Relaxed structures from a DFT study of C on N's site next to Ge on Al's site in AlN (P63mc)

They can include metastable forms, forms that only their symmetry keeps from distorting, and reference structures, such as a clean host or a free molecule. Many lattices were held, and may come from another functional. Learned potentials proposed many of the starting structures, and made any amorphous part.

A supercell with the defect (79 Al, 1 C, 1 Ge and 79 N atoms, charge +1, net moment 1 μB), relaxed in HSE06:
160
Lattice="-12.4285 0 0 6.2142 -5.3817 9.9579 -1.5536 13.4542 0" pbc="T T T"
Al -12.429 1.79 0
Al -6.212 1.791 0
Al -3.107 1.793 0.002
Al -6.21 7.177 0.003
Al -10.877 9.867 0
Al -7.771 9.868 0.008
Al -4.66 9.868 0.01
Al -9.322 12.552 0.001
Al -6.218 12.559 0.009
Al -3.106 12.558 0.007
N -10.876 -0.906 1.897
N -7.766 -0.907 1.9
N -4.66 -0.898 1.906
N -1.553 -0.897 1.904
N -9.316 1.772 1.893
N -6.212 1.792 1.901
N -3.106 1.793 1.903
N 0.001 1.795 1.906
N -10.862 4.478 1.916
N -7.744 4.492 1.89
N -4.651 4.488 1.896
N -1.547 4.486 1.901
N -9.321 7.173 1.905
N -6.207 7.18 1.898
N -3.105 7.178 1.896
N 0.002 7.173 1.901
N -10.876 9.861 1.9
N -7.766 9.862 1.905
N -4.658 9.869 1.903
N -1.556 9.862 1.896
Al -9.284 3.569 2.364
Al -10.881 0.881 2.484
Al -7.755 0.88 2.487
Al -4.658 0.895 2.493
Al -1.557 0.895 2.49
Al -6.194 3.584 2.484
Al -3.104 3.587 2.485
Al -0.003 3.584 2.468
Al -10.874 6.285 2.469
Al -7.758 6.292 2.484
Al -4.656 6.281 2.487
Al -1.556 6.282 2.486
Al -9.322 8.972 2.489
Al -6.21 8.973 2.493
Al -3.108 8.97 2.493
Al -0.002 8.972 2.485
Al -10.875 11.655 2.488
Al -7.765 11.656 2.493
Al -4.66 11.662 2.495
Al -1.556 11.655 2.489
N -9.322 -1.801 4.39
N -6.21 -1.801 4.393
N -3.107 -1.788 4.395
N -0.01 -1.803 4.389
N -7.76 0.872 4.385
N -4.663 0.897 4.394
N -1.555 0.904 4.392
N 1.528 0.859 4.382
N -6.191 3.59 4.382
N -3.103 3.586 4.387
N -0.017 3.607 4.398
N -7.748 6.32 4.381
N -4.658 6.281 4.388
N -1.56 6.283 4.39
N 1.528 6.286 4.398
N -9.327 8.966 4.39
N -6.207 8.982 4.392
N -3.11 8.97 4.392
N -0.003 8.972 4.387
C -9.352 3.602 4.46
Al -7.762 -0.917 4.98
Al -4.662 -0.897 4.983
Al -1.555 -0.896 4.981
Al 1.544 -0.925 4.979
Al -9.337 1.695 4.969
Al -6.218 1.793 4.977
Al -3.112 1.793 4.981
Al -0.001 1.772 4.985
Al -7.691 4.546 4.965
Al -4.648 4.488 4.978
Al -1.589 4.503 4.991
Ge 1.515 4.508 5.006
Al -9.304 7.188 4.986
Al -6.196 7.198 4.98
Al -3.114 7.182 4.981
Al -0.035 7.201 4.991
Al -7.766 9.865 4.98
Al -4.658 9.875 4.984
Al -1.561 9.866 4.98
Al 1.551 9.865 4.981
N -6.215 -3.59 6.882
N -3.106 -3.586 6.887
N -0.001 -3.589 6.88
N 3.105 -3.591 6.881
N -7.767 -0.901 6.881
N -4.66 -0.898 6.888
N -1.552 -0.895 6.885
N 1.553 -0.9 6.879
N -6.217 1.794 6.878
N -3.109 1.796 6.882
N 0 1.8 6.878
N 3.103 1.787 6.872
N -7.768 4.491 6.868
N -4.662 4.486 6.877
N -1.56 4.488 6.882
N 1.528 4.5 6.891
N -9.326 7.173 6.878
N -6.214 7.177 6.879
N -3.108 7.175 6.88
N -0.006 7.179 6.882
Al -6.214 -1.797 7.47
Al -3.105 -1.793 7.471
Al 0.001 -1.797 7.467
Al 3.107 -1.797 7.47
Al -7.763 0.891 7.467
Al -4.662 0.898 7.468
Al -1.558 0.898 7.467
Al 1.547 0.889 7.472
Al -6.21 3.585 7.466
Al -3.115 3.588 7.474
Al -0.034 3.578 7.492
Al 3.121 3.578 7.461
Al -7.767 6.287 7.472
Al -4.662 6.279 7.47
Al -1.56 6.282 7.479
Al 1.546 6.314 7.493
Al -6.215 8.97 7.469
Al -3.106 8.968 7.468
Al -0.003 8.976 7.475
Al 3.106 8.974 7.471
N -4.663 -4.488 9.37
N -1.549 -4.49 9.368
N 1.555 -4.486 9.372
N 4.661 -4.487 9.371
N -6.212 -1.795 9.376
N -3.101 -1.795 9.385
N 0.007 -1.796 9.367
N 3.11 -1.795 9.369
N -4.661 0.897 9.375
N -1.551 0.903 9.368
N 1.554 0.898 9.366
N 4.659 0.899 9.367
N -6.218 3.588 9.365
N -3.108 3.588 9.372
N 0.001 3.592 9.373
N 3.101 3.591 9.353
N -7.771 6.277 9.367
N -4.661 6.277 9.368
N -1.552 6.277 9.373
N 1.552 6.279 9.375
Al -3.104 -3.605 9.939
Al -4.661 -0.896 9.943
Al -1.536 -0.89 9.938
Al 1.56 -0.898 9.955
Al 4.659 -0.896 9.955
Al -6.218 1.796 9.954
Al -3.106 1.797 9.957
Al 3.106 1.796 9.955
Al 4.658 4.485 9.956
Al -6.215 7.169 9.956
